r²SCAN run on Pt3NiGe2Si2 (Pm, No. 6) finished: electronic density of states near the Fermi level (within about 0.2 eV) = 0.281 states/eV per atom
PBE+D3(BJ) run on gold dioxide (Cmcm, No. 63) finished: electronic density of states near the Fermi level (within about 0.2 eV) = 0.775 states/eV per atom
rev-vdW-DF2 run on SiC (Imm2), on the lattice of GeC (remark: doubtful) finished: electronic density of states near the Fermi level (within about 0.2 eV) = 0.186 states/eV per atom
GGA-PBEsol run on TaNbN (Cm, No. 8), (001) in-plane biaxial strain of -1.6% finished: electronic density of states near the Fermi level (within about 0.2 eV) = 0.359 states/eV per atom, strain energy = 10.14 meV/atom, half-trace of the in-plane stress tensor (compression negative) = -8.110 GPa
r²SCAN+D3(BJ) run on NbPtSe2Te2 (Pm, No. 6) finished: electronic density of states near the Fermi level (within about 0.2 eV) = 0.516 states/eV per atom
rSCAN run on CoNiGe2 (Pmn2_1, No. 31), [001]–[010] shear strain: +4.5% finished: electronic density of states near the Fermi level (within about 0.2 eV) = 0.320 states/eV per atom
GGA-PBEsol run on Hf3TiAl2C2 (P3m1), -1.5% biaxial strain in the (10-10) plane finished: electronic density of states near the Fermi level (within about 0.2 eV) = 0.318 states/eV per atom, strain energy = 7.648 meV/atom, half-trace of the in-plane stress tensor (compression negative) = -5.136 GPa
GGA-PBEsol run on PdNiGeSi (Pm, No. 6) finished: electronic density of states near the Fermi level (within about 0.2 eV) = 0.258 states/eV per atom
AM05 run on ThRu2Pb2 (I4/mmm, No. 139) finished: electronic density of states near the Fermi level (within about 0.2 eV) = 0.527 states/eV per atom
GGA-PBE run on L11 PdPt finished: electronic density of states near the Fermi level (within about 0.2 eV) = 1.951 states/eV per atom, avg. Fermi velocity vF = 3.274 10⁵ m/s
LDA run on Mg4AuBi2Sb3 (Pm, No. 6), [100] axis strained uniaxially by +1.2% (remark: doubtful) finished: electronic density of states near the Fermi level (within about 0.2 eV) = 0.090 states/eV per atom
GGA-PBE run on Cu2Ni3Sn2 (Cm, No. 8), (100) in-plane biaxial strain of -1.2% finished: electronic density of states near the Fermi level (within about 0.2 eV) = 0.628 states/eV per atom, strain energy = 0.849 meV/atom, half-trace of the in-plane stress tensor (compression negative) = -0.763 GPa
WC run on HfCrN2 (P-6m2, No. 187) (remark: doubtful) finished: electronic density of states near the Fermi level (within about 0.2 eV) = 0.397 states/eV per atom
GGA-PBE run on molybdenum disilicide (Fm-3m, No. 225) finished: electronic density of states near the Fermi level (within about 0.2 eV) = 0.768 states/eV per atom, avg. Fermi velocity vF = 4.443 10⁵ m/s, energy difference ΔE with respect to the P6222 phase = 801.2 meV/atom
r²SCAN run on MnFeCo2 (P2/m) finished: electronic density of states near the Fermi level (within about 0.2 eV) = 0.428 states/eV per atom, avg. Fermi velocity vF = 5.033 10⁵ m/s, spin polarisation in the vicinity of the Fermi level = -39.34 %, highest spin moment of any atom = 3.348 μB
LDA run on DyY (P-6m2), +1.6% uniaxial strain along [0001] finished: electronic density of states near the Fermi level (within about 0.2 eV) = 5.915 states/eV per atom, avg. Fermi velocity vF = 0.763 10⁵ m/s, spin polarisation in the vicinity of the Fermi level = -72.60 %, highest spin moment of any atom = 4.601 μB, strain energy = 1.750 meV/atom, stress along the uniaxial loading direction (positive for tension) = 1.110 GPa